Calculated properties

crystal & case & theory & remark & result \\
\hline
low-cristobalite SiO$_2$(101) carrying 4.9 single silanol (≡Si–OH) sites per nm² & etch step (*O)SiF2(CH3) + HF(g) + H2O(g) → *OH + H2O(g) + SiF3(CH3)(g) (HF breaking the last Si-O back bond, with H2O as the proton's relay), A$_{cell}$ = 1.63 nm² & rev-vdW-DF2//r²SCAN+rVV10 & not checked against measurements & energy change on co-adsorbing the two unreacted molecules (negative means bound) -1.36 eV; energy of the separated products relative to the separated reactants -0.04 eV; ΔE$_{rxn}$ from isolated reactants to adsorbed products (before desorption) -1.01 eV; E$_{des}$ (both gaseous products together) 0.97 eV \\
β-Si$_3$N$_4$(0001) with F and NH coverages of 6.0 and 6.0 nm⁻² & etch step (*N)2(*NH)SiF + HF(g) + HF(g) → (*N)(*NH)SiF2 + *NH + HF(g) (HF breaking the Si-N back bond (to *N), with a second HF as the proton's relay), A$_{cell}$ = 1.50 nm² & rev-vdW-DF2//r²SCAN+rVV10 & not checked against measurements & energy change on co-adsorbing the two unreacted molecules (negative means bound) -0.66 eV \\